Simulation summary

LaY (space group R-3m) was studied in r²SCAN, where its mean atomic volume equals 35 Å^3/atom.
Li3NiCu2Al3 (space group P-62m, no. 189) was studied in PBE, where its heat of formation equals -0.2 eV atom⁻¹.
Sr2AcN2Cl (space group P-3m1, no. 164) was studied in r²SCAN, where its mean atomic volume equals 22 Å^3/atom.
Er5Ga3 (space group P63/mcm) was studied in r²SCAN (remark: 4f moments left out), where its magnetic moment per atom equals 0.1 μB per atom.
Within r²SCAN+rVV10, Cs2Ga2As2O7 (space group P-3m1, no. 164) is found to have a heat of formation of -1.9 eV atom⁻¹.
Hf3Si2 (space group P4/mbm) was studied in anisotropic Eliashberg theory in PBEsol, where its anisotropic Eliashberg Tc equals 0.3 K.
Na4Al3Ti3O12Cl (space group P-43n, no. 218) was studied in r²SCAN, where its hydrostatic piezoelectric strain constant equals 0.0 pC/N, its highest piezoelectric charge constant in shear equals 5.1 pC/N and its maximum thickness-shear electromechanical coupling coefficient k² equals 1.4 %.
YBeI (space group P-3m1) was studied in PBE, where its calculated energy gap equals 0.0 eV.
Within LDA against the same mixture, Zr5Sb4 (space group P63/mcm, no. 193) (compare: mixture) is found to have a formation energy with respect to competing phases (LDA) of 38 meV per atom.
Within r²SCAN, TaP (space group P-6m2) is found to have a mean atomic volume of 16 Å^3/atom.
Li2BeThO4 (space group I-42m, no. 121) was studied in the learned potential PET-MAD, at its own relaxed structure and not DFT's, where its volume after relaxation with a machine-learning potential only equals 9.86 Å^3/atom, its ΔEf (MLIP-only relaxation) equals -2.929 eV atom⁻¹ and its energy above hull after MLIP-only relaxation equals 126 meV per atom.
Within Boltzmann equation in PET-MAD, on a structure that the potential relaxed and DFT didn't, Li2GeWN4 (space group Pmn21, no. 31) (temperature: 300) is found to have a coherence fraction κC/κL at 300 K (MLIP, BTE) of 1 %, a four-phonon scattering rate normalized to the total rate for heat-carrying phonons at 300 K (BTE with MLP force constants) of 3 % and a mean free path above which phonons carry half of the heat at 300 K (Boltzmann transport, machine-learned potential) of 95.8 nm.
Within r²SCAN+rVV10, Cs2KRhCl6 (space group Fm-3m) is found to have a heat of formation of -1.8 eV atom⁻¹.
BaInSnH (space group P3m1, no. 156) was studied in r²SCAN with independent particles and G0W0's gap, where its electronic contribution to the relative permittivity at the independent-particle level equals 14.27.
Within r²SCAN, from the optical spectrum, Ca2MgTl3 (space group P4/mmm) is found to have an ωp,intra of 6.57 eV.
Cs3PSe4 (space group Pnma, no. 62) was studied in HSE06, where its calculated minimum direct band gap equals 3.01 eV.